Simulation summary

According to DD-r2SCAN + one-dimensional multiphonon theory with HSE06 coupling, the point defect Ga(N) in gallium nitride (GaN) (total spin moment of 0 μB in the +4 charge state and 1 μB in the +3 charge state) (remark: one charge is never the lowest (negative U); other routes probably dominate; the repulsion is overstated; depends on where the coupling is taken; such values missed their lab check badly, and real capture can be far faster) has a direct multiphonon capture cross-section at 300 K (hole capture at charge +3) of 3.7e-23 cm².

At the HISS + one-dimensional multiphonon theory with HSE06 coupling level, the point defect Si(i) in 4H-silicon carbide (No. 186) (total spin moment of 1 μB in the -1 charge state and 0 μB in the -2 charge state) (remark: one charge is never the lowest (negative U); such values missed their lab check badly, and real capture can be far faster) shows a direct multiphonon capture cross-section at 300 K (electron capture at charge -1) of 6.3e-17 cm².

According to r2SCAN + one-dimensional multiphonon theory with HSE06 coupling, C(i)–Ga(Si) in silicon (Si) (N↑ − N↓ equivalent to 1 μB at q = 0 and 0 μB at q = -1, higher-lying local minimum at q = -1) (remark: such values missed their lab check badly, and real capture can be far faster) has a direct multiphonon capture cross-section at 300 K (electron capture at charge 0) of 1.5e-15 cm².

According to DD-r2SCAN + one-dimensional multiphonon theory with HSE06 coupling, V(Ge)–Ga(Ge) in germanium (Ge) (total spin moment of 1 μB in the -2 charge state and 0 μB in the -3 charge state) (remark: depends on the cell's size; other routes probably dominate; such values missed their lab check badly, and real capture can be far faster) has a direct multiphonon capture cross-section at 300 K (electron capture at charge -2) of 5.7e-17 cm².

According to r2SCAN + one-dimensional multiphonon theory with HSE06 coupling, interstitial C in monoclinic HfO2 (P21/c) (net spin 1 μB at charge +1 and 0 μB at charge 0) (remark: the host also self-traps holes; such values missed their lab check badly, and real capture can be far faster) has a direct multiphonon capture cross-section at 300 K (hole capture at charge 0) of 2.8e-19 cm².

At the HSE06 + one-dimensional multiphonon theory level, the point defect Rh(i) in corundum (alumina) (N↑ − N↓ equivalent to 0 μB at q = +3 and 1 μB at q = +2, higher-lying local minimum at q = +3) (remark: from an extrapolated curve; other routes probably dominate; such values missed their lab check badly, and real capture can be far faster) shows a direct multiphonon capture cross-section at 300 K (electron capture at charge +3) of 2.9e-23 cm², a direct multiphonon capture cross-section at 150 K (electron capture at charge +3) of 2.3e-23 cm², a direct multiphonon capture cross-section at 450 K (electron capture at charge +3) of 1.2e-22 cm², a direct multiphonon capture coefficient at 300 K (electron capture at charge +3) of 5.5e-16 cm³/s and an activation energy of the capture cross-section near 300 K (electron capture at charge +3) of 0.06 eV.

At the HSE06 + one-dimensional multiphonon theory level, H(i)–Sn(Ga) in IGZO (InGaZnO4) (No. 10) (cation-ordered cell, M = 1 μB at charge +1, M = 0 μB at charge 0, metastable structure in charge state 0) (remark: one charge is never the lowest (negative U); the pair isn't bound at some charges; one vibration describes it poorly; such values missed their lab check badly, and real capture can be far faster) shows a direct multiphonon capture cross-section at 300 K (hole capture at charge 0) of 9.2e-21 cm², a direct multiphonon capture cross-section at 150 K (hole capture at charge 0) of 1.7e-21 cm², a direct multiphonon capture cross-section at 450 K (hole capture at charge 0) of 4.5e-20 cm², a direct multiphonon capture coefficient at 300 K (hole capture at charge 0) of 7.5e-14 cm³/s and an activation energy of the capture cross-section near 300 K (hole capture at charge 0) of 0.09 eV.

According to HSE06 + one-dimensional multiphonon theory, the point defect C(i) in alpha-quartz silica (No. 154) (total spin moment of 1 μB in the +1 charge state and 0 μB in the 0 charge state) (remark: one charge is never the lowest (negative U); the same atoms are lower as another defect; such values missed their lab check badly, and real capture can be far faster) has a direct multiphonon capture cross-section at 300 K (hole capture at charge 0) of 1.5e-19 cm², a direct multiphonon capture cross-section at 150 K (hole capture at charge 0) of 1.4e-19 cm², a direct multiphonon capture cross-section at 450 K (hole capture at charge 0) of 2.5e-19 cm², a direct multiphonon capture coefficient at 300 K (hole capture at charge 0) of 8.6e-13 cm³/s and an activation energy of the capture cross-section near 300 K (hole capture at charge 0) of 0.02 eV.

At the HSE06 + one-dimensional multiphonon theory level, Ga on Si's site next to a vacancy of Si in zinc-blende SiGe (F-43m) (an ordered alloy, net spin 1 μB at charge -2 and 0 μB at charge -3) (remark: the same atoms are lower as another defect; the pair isn't bound at some charges; such values missed their lab check badly, and real capture can be far faster) shows a direct multiphonon capture cross-section at 300 K (electron capture at charge -2) of 2e-18 cm², a direct multiphonon capture cross-section at 150 K (electron capture at charge -2) of 3.6e-19 cm², a direct multiphonon capture cross-section at 450 K (electron capture at charge -2) of 4e-18 cm², a direct multiphonon capture coefficient at 300 K (electron capture at charge -2) of 4.1e-11 cm³/s and an activation energy of the capture cross-section near 300 K (electron capture at charge -2) of 0.05 eV.

At the HSE06 + one-dimensional multiphonon theory level, As on O's site in β-Ga2O3 (C2/m) (on the O site with 3 Ga neighbours at a mean 1.91 Å, net spin 1 μB at charge +2 and 0 μB at charge +1, in a metastable form at charge +1) (remark: one charge is never the lowest (negative U); other routes probably dominate; depends on where the coupling is taken; such values missed their lab check badly, and real capture can be far faster) shows a direct multiphonon capture cross-section at 300 K (electron capture at charge +2) of 1.2e-16 cm², a direct multiphonon capture cross-section at 150 K (electron capture at charge +2) of 6.5e-17 cm², a direct multiphonon capture cross-section at 450 K (electron capture at charge +2) of 2.1e-16 cm², a direct multiphonon capture coefficient at 300 K (electron capture at charge +2) of 2.6e-09 cm³/s and an activation energy of the capture cross-section near 300 K (electron capture at charge +2) of 0.04 eV.

At the r2SCAN + one-dimensional multiphonon theory with HSE06 coupling level, the point defect V(N) in beta-silicon nitride (N site with Si coordination number 3 and average bond distance 1.73 Å, supercell moment 0 μB for charge +1, 1 μB for charge 0) (remark: the carrier changes its orbital on the way; from an extrapolated curve; other routes probably dominate; such values missed their lab check badly, and real capture can be far faster) shows a direct multiphonon capture cross-section at 300 K (electron capture at charge +1) of 4.3e-21 cm².

At the HSE06 + one-dimensional multiphonon theory level, the point defect Ru(Zr) in monoclinic zirconia (total spin moment of 2 μB in the +2 charge state and 3 μB in the +1 charge state) (remark: the spin is unsure; a lower electronic state was found; the host also self-traps holes; such values missed their lab check badly, and real capture can be far faster) shows a direct multiphonon capture cross-section at 300 K (hole capture at charge +1) of 8.2e-20 cm², a direct multiphonon capture cross-section at 150 K (hole capture at charge +1) of 1.5e-21 cm², a direct multiphonon capture cross-section at 450 K (hole capture at charge +1) of 5.1e-19 cm², a direct multiphonon capture coefficient at 300 K (hole capture at charge +1) of 5.2e-13 cm³/s and an activation energy of the capture cross-section near 300 K (hole capture at charge +1) of 0.13 eV.